Computed values

r²SCAN gives MgHf [P4/nmm] an energy of formation of -0.01 eV per atom.
r2SCAN+rVV10 gives In3SnBi [P21/m] an energy of formation of 0.00 eV per atom.